Calculated properties

formula, space group, method, enthalpy of formation [eV atom⁻¹]
Tl3VO4, I-43m, r²SCAN, -1.6
Ca6MgNiPt, "Immm, No. 71", r²SCAN, -0.3
IrSiP, "Pmn21, No. 31", r²SCAN, -0.6
CaLu2O4, Fd-3m, r²SCAN, -3.6
BaSrScGaO5, "Cc, No. 9", r²SCAN, -3.0
Sc2Mg6N, P-3m1, r²SCAN, -0.5
BiSbSe3, R3m, r²SCAN+rVV10, -0.3
Sc2(CH2O2N)(OCN)(OH)3F, P1, HSE06, -1.7